Computed values

When interstitial Mn in 4H-SiC (P63mc) (4H polytype, charge +1, no free-carrier scattering, 1e20 defects/cm³, 300 K, relaxation-time approximation) is calculated with HSE06 (partly with r2SCAN force constants) + T-matrix and Boltzmann transport (remark: the same calculation in r2SCAN missed its lab check on dopants that give free carriers; the defect's scattering is probably a little low), the ν at 50% cumulative κL is 3.2 THz and the mean free path below which phonons carry 50% of the heat is 1100 nm.

We ran HSE06 (partly with r2SCAN force constants) + T-matrix and Boltzmann transport on the point defect Ge_As in zinc-blende GaAs (F-43m, cubic) (-1 charge state, 1 × 10²⁰ defects per cm³, at 300 K within the relaxation time approximation, excluding scattering by free carriers) (remark: the same calculation in r2SCAN missed its lab check on dopants that give free carriers; the defect's scattering is probably a little low; the change in the bonds probably reaches beyond the atoms calculated) and found that its ν at 50% cumulative κL is 1.8 THz and its mean free path below which phonons carry 50% of the heat is 220 nm.

We ran PBEsol (partly with r2SCAN force constants) + T-matrix and Boltzmann transport on Sn on Mg's site in MgO (Fm-3m) (charge +2, no free-carrier scattering, 1e20 defects/cm³, 300 K, relaxation-time approximation) (remark: the same calculation in r2SCAN missed its lab check on dopants that give free carriers; the defect's scattering is probably a little low) and found that its ν at 50% cumulative κL is 6.5 THz and its mean free path below which phonons carry 50% of the heat is 23 nm.

We ran HSE06 (partly with r2SCAN force constants) + T-matrix and Boltzmann transport on the point defect As_Al in 2H-AlN (neutral defects, 1 × 10²⁰ cm⁻³, 300 K, RTA) (remark: the same calculation in r2SCAN missed its lab check) and found that its ν at 50% cumulative κL is 5.2 THz and its mean free path below which phonons carry 50% of the heat is 68 nm.